Within r²SCAN+rVV10, Pb2TlTe4 (R-3m, rhombohedral) (NM calculation) is found to have an enthalpy of formation of -0.3 eV/atom.

Co2BeCs2Te4 (P42/nnm, tetragonal) was studied in r²SCAN+rVV10, where its largest altermagnetic splitting between spin-up and spin-down bands equals 0.59 eV, its mean altermagnetic band splitting equals 0.093 eV and its energy gain of the most stable altermagnetic configuration over the lowest non-altermagnetic one equals 0.3 meV per magnetic atom.